Simulation summary

Compound & Space group & Method & Mean ε2 of the transitions between bands from 800 to 2500 nm & Mean absorption of a small sphere in water from 700 to 1350 nm [μm² per μm³] & Mean absorption of a small sphere in water from 400 to 700 nm [μm² per μm³] \\
\hline
Fe5CoGa2 & P-4m2 & r2SCAN & 19.1 & 6.8 & 15.9 \\
Sc$_{2}$Mo & P4/nmm & r2SCAN & 45.4 & 5.4 & 15.2 \\